Simulation summary

r2SCAN gives tetragonal ScTiW2 in P4/nmm an E_form of 0.04 eV/atom.
r2SCAN gives triclinic SrSi7P10 in P1 an E_form of -0.34 eV/atom.
r2SCAN gives Cu11Hg4Ge5Te20 in I-42m a density of 6.51 g/cm3, an energy relative to competing phases of 5 meV per atom, an energy of cohesion of 2.88 eV/atom and a DOS at the Fermi level of 0.16 per eV per atom.
r2SCAN gives trigonal AgTiIO6 in P312 a net spin moment of 0.00 μ_B/atom.
r2SCAN predicts that Ag2Te4O11 in Pmmn has an elastic shear modulus of 52 GPa and a Young's modulus of 127 GPa.
r2SCAN gives a (001) slab of tetragonal Nb3O4N2 in I4/mcm a γ_surf of 0.36 J m-2.
r2SCAN gives olivine-type Ca2GeS4 an E_form of -1.61 eV/atom.
r2SCAN predicts that orthorhombic Y2PtGe in Amm2 has a density of 8.16 g/cm3, an energy relative to competing phases of 15 meV per atom, an energy of cohesion of 5.63 eV/atom and a DOS at the Fermi level of 0.41 per eV per atom.